Crystal; Case; Theory; Distance of its centre of mass from the sheet's mid-plane [Å]; Lateral distance of its centre of mass from the defect's centre [Å]; Angle between the line from the molecule's O to the mean of its H and the normal that points away from the sheet [degrees]; Bader charge of the molecule [e]; Shortest distance from the molecule's O to the sheet's H [Å]; Longest O-H bond length in the molecule [Å]
lone H2O molecule on free-standing monolayer h-BN with a 13-atom three-ring hole centred on one B, each of its 9 rim atoms carrying one H; saddle-point configuration for penetration; r2SCAN+rVV10; 0.62; 0.46; 64; 0.01; 2.50; 0.966